[DFT (r2SCAN)] amorphous indium gallium zinc oxide with an atomic ratio of In:Ga:Zn = 2:1:1, In atom (bonded to 5 O; 3.60 Å from the defect) at an O vacancy (charge 0; the missing O was bonded to 1 In, 1 Ga and 1 Zn; nearest metals Ga at 1.4 Å, In at 1.8 Å, Zn at 2.0 Å, In at 3.6 Å and In at 3.8 Å) (remark: such values missed their lab check, which had only other elements; a learned potential made the glass): nuclear quadrupole interaction constant C_Q(¹¹⁵In) = 286 MHz, EFG asymmetry parameter η = 0.64
[ωB97M-V//ωB97X-D3(BJ)] gas-phase dissociation Zn(CH2Ph)Cl⁻ → Zn(CH2Ph) + Cl⁻ (remark: not checked against measurements): D(0 K) = 1.52 eV
[RPBE ΔSCF on r2SCAN+rVV10 geometries] bare TiN(100) surface, C atom (bonded to 3 H and Si; one of 3 alike) of intact adsorbed SiHMe3, coverage 0.86 × 10¹⁴ cm⁻² (remark: its lab check passed, but had no case like this; the hole is probably overscreened in this small cell): C 1s core-level binding energy (CLBE, Fermi-level reference, aligned to one measured peak) = 285.61 eV
[ωB97M-V/SMD//B3LYP-D4 with no outer waters and a literature proton hydration energy] the aqueous equilibrium [MoO2(C2O4)(H2O)2] ⇌ [MoO2(C2O4)(OH)(H2O)]⁻ + H⁺, ligand, in any protonation state: oxalate (remark: this method missed its lab check; the method's mean absolute error on like measurements is 4.1 log units): ionisation constant pKa at 25 °C = -8.4, standard Gibbs free energy of reaction at 25 °C = -47.9 kJ/mol
[r2SCAN+rVV10] β-Si3N4(0001) with 6.0 NH2 and 6.0 NH per nm², reaction N-H* + InMe3 → N-InMe2* + CH4 (first ligand exchange), 1.50 nm² cell: zero-point energy correction to the activation energy from the adsorbed state = -0.14 eV, zero-point vibrational contribution to the energy of the activated complex, relative to the separated reactants = -0.06 eV, change in the pre-reaction adsorption energy on including ZPE = 0.07 eV, difference in zero-point energy between the separated products and the separated reactants (products minus reactants) = 0.01 eV
[HSE06 (relaxed in HSE06)] amorphous gallium zinc oxide (Ga:Zn = 1:1 in atomic ratio) with interstitial hydrogen, sample #5 (162 atoms), Fermi level at the CBM, relative to ½H₂ (remark: a learned potential made the glass; the activation energy is too high, to judge by measurements): combined formation (lowest) and long-range migration energy, E_f + Eb, in the +1 charge state = 0.91 eV
[scalar-relativistic PBE0] free pair of neutral iridium and gold atoms, lowest state found, head-on (180° c.m. scattering), c.m. energies (remark: not checked against measurements; lacks spin-orbit coupling, which matters here): closest-approach distance at 1 eV = 1.997 Å, closest-approach distance at 3 eV = 1.907 Å, closest-approach distance at 10 eV = 1.732 Å, closest-approach distance at 30 eV = 1.519 Å, closest-approach distance at 100 eV = 1.259 Å
[hybrid DFT (HSE06)] InGaZnO4 in P2/m, Mn on Ga's site, Ga and Zn ordered in rows, charge 0, spin 2, about Cs symmetry, nucleus: Mn with 5 O at 1.90 to 1.97 Å, part of the defect and with the most spin (remark: transition-metal guests' couplings missed their lab check; the orbital term is left out, and may be large): lowest-magnitude ⁵⁵Mn principal HFCC Aii = -95.0 MHz, ⁵⁵Mn principal hyperfine coupling constant of intermediate magnitude = -103 MHz, largest-magnitude principal value of the ⁵⁵Mn hyperfine tensor = -199 MHz, core contribution to the isotropic hyperfine coupling A_iso(⁵⁵Mn) = -240 MHz
[B2GP-PLYP-D3(BJ)//ωB97X-D3(BJ)] SnCl₂Br⁻ formation by electron attachment to gas-phase SnCl₃Br with loss of a neutral chlorine atom (remark: not checked against measurements): thermochemical threshold at 0 K = -0.64 eV
[r2SCAN+rVV10] β-Ga₂O₃ film (C2/m phase, (010) orientation, free-standing, 10 cation layers), indices based on a 12.2 × 3.0 × 5.8 Å unit cell, F substituted for 2 O per 69 Å² on each face, 2 F per O removed (remark: not checked against measurements): effective co-ordination number of cation layer 7, counting inwards from the face whose vacuum level is higher = 4.9, effective co-ordination number of cation layer 8, counting inwards from the face whose vacuum level is higher = 4.8, effective co-ordination number of cation layer 9, counting inwards from the face whose vacuum level is higher = 4.9, effective co-ordination number of cation layer 10, counting inwards from the face whose vacuum level is higher = 4.4
[a collision-limit estimate on ωB97M-V//PBE0-D3(BJ)] gas-phase reaction RuF5 → RuF4 + F (remark: not checked against measurements): log10 of an upper bound on the high-pressure rate constant in s⁻¹ at 200 °C = -9.6, log10 of an upper bound on the high-pressure rate constant in s⁻¹ at 300 °C = -4.9, log10 of an upper bound on the high-pressure rate constant in s⁻¹ at 400 °C = -1.7
[PW6B95-D3(BJ)//ωB97X-D3(BJ)] gas-phase reaction Hf(CH3O)3Cp + cyclo[OSiH2OSiH2OSiH2] → Hf(OSiH2OSiH2OSiH2OCH3)(CH3O)2Cp, second reactant: a molecular model of a siloxane ring of three Si; surface modeled: silica (remark: not checked against measurements; the new group bends back onto the metal, which a surface may not allow; a species has a lower, rearranged form; the bond is only partly broken in the product): ΔH of reaction at 298 K = -56.8 kJ/mol
[r2SCAN+rVV10 with PBEsol's Born charges and ε∞] perovskite-phase SrTiO₃, (001) film at +0.5% biaxial strain, space group Ima2, pseudocubic axes a ≤ b, single domain at 0 K and fixed strain (remark: this method missed its lab check; a very soft mode makes the permittivity uncertain normal to the film; the cell is polar, so this may be a frozen ferroelectric's response; its symmetry isn't settled; omits the quantum motion that keeps real SrTiO3 non-polar): lowest eigenvalue of ε(0) = 129, intermediate principal static relative permittivity = 426, maximum principal static relative permittivity = 468
[harmonic transition-state theory on RPBE//rev-vdW-DF2] the reaction cyclo[CH2CH2CH2CH2CH2]* → cyclo[CH2CH2CH2CH2CH]* + H* on Al-terminated RuAl(100) (remark: the reactant is unbound in this method, so this means little): log10 k_fwd (s⁻¹) at 200 °C = -3.3, log10 k_fwd (s⁻¹) at 300 °C = -0.7, log10 k_fwd (s⁻¹) at 400 °C = 1.1
[r2SCAN+rVV10] monoclinic P21/c Hf₀.₅Zr₀.₅O₂ doped with 18.8% Sn on the cation sites, fully relaxed Hf₁₃Zr₁₃Sn₆O₆₄ supercell, one special quasi-random structure: tr(ε^S)/3 (static, relative) = 18.8, smallest principal static relative permittivity, strain-clamped = 15.0, ε2^S (static, ε1^S ≤ ε2^S ≤ ε3^S, principal values) = 19.1, largest principal static dielectric constant at fixed strain = 22.4
[CCSD(T)//PBE0-D3(BJ)] gas-phase reaction SiCl3OCH(CH2N(CH3)2)(CH3) → CH3CHCHN(CH3)CH3 + SiCl3OH (remark: the same calculation in ωB97M-V missed its lab check on main-group barriers): ΔH‡(298 K), single step = 238.2 kJ/mol